Calculated properties

PBE run on Sc2TiFe2Ge3 (space group Cmcm) finished: enthalpy of formation = -0.56 eV per atom
PBEsol run on Mg5Co9P7 (space group P-6), -2% uniaxial strain along [0001] finished: average DOS within approximately ±0.4 eV of the Fermi level = 0.629 states/eV per atom, energy difference ΔE with respect to the unstrained lattice = 2.576 meV/atom, uniaxial stress (+ tensile, − compressive) = -3.183 GPa